TiSnS4 in P3m1, No. 156 (under uniaxial strain of -1.5% in the [11-20] direction) was studied in PBE+D3(BJ) (remark: doubtful: the gap is so narrow that the bands may be inverted), where its mean electron effective mass equals 0.71 m_e. Within revPBE, Tl3AsSe3 in R3m, No. 160 is found to have a mean electron effective mass of 0.34 m_e. Within PBE, cubic HfO2 is found to have a mean electron effective mass of 0.86 m_e. SrPbTi2O6 in Fm-3m, No. 225 (under uniaxial strain of -1.5% in the [111] direction) was studied in PBE, where its mean electron effective mass equals 0.63 m_e. Within PBEsol, PbCdSSe in P3m1, No. 156 (under uniaxial strain of +1% in the [11-20] direction) (remark: doubtful) is found to have a mean electron effective mass of 0.28 m_e. ordered ScIn0.5Ga0.5O3 in R3, No. 146 (+3% [1-100] uniaxial strain, lateral dimensions fixed) was studied in LDA, where its mean electron effective mass equals 0.42 m_e. Within revPBE+D3(BJ), InGa2P2As in P3m1, No. 156 is found to have a mean electron effective mass of 0.07 m_e. Within WC, Al2PAs in R3m is found to have a mean electron effective mass of 0.31 m_e.